r2SCAN run on HgZnO2 (mercury zinc oxide) in P3m1, no. 156 finished: formation energy = -0.88 eV per atom
SevenNet-l3i5 (machine-learned potential) run on TiZr2Si in R-3m (remark: not the ground state) finished: volume = 18.4 Å³ per atom
PBEsol run on cubic BiAlO3, at 8 gigapascals finished: volume = 10.2 Å³ per atom
PET-OMAD-S (machine-learned potential) run on PbWSe4 (lead tungsten selenide) in I41/a, no. 88 (remark: without LO-TO splitting) finished: highest zone-center phonon frequency = 299 cm⁻¹
PBE run on MgZn3O4 (magnesium zinc oxide) in Pmm2, no. 25, under biaxial strain of +1.5% in the (001) plane finished: longest distance from O to its first shell of neighbours = 2.016 Å, strain normal to the (001) plane = -2.289 %
PBEsol run on K2AgGaH6 (potassium silver gallium hydride) in Fm-3m, no. 225, at 9 gigapascals finished: density of states within about 0.2 eV of the Fermi level = 0.088 states/eV per atom
PBEsol run on LiNiGaCl6 in P-31c (remark: not the ground state) finished: calculated band gap = 0.71 eV
PBE run on Bi2InGaO6 in P-6m2, on the lattice of Lu2InGaO6 finished: mean distance to the nearest neighbour = 2.033 Å, mean distance from the Bi site to its 6 nearest neighbours = 2.306 Å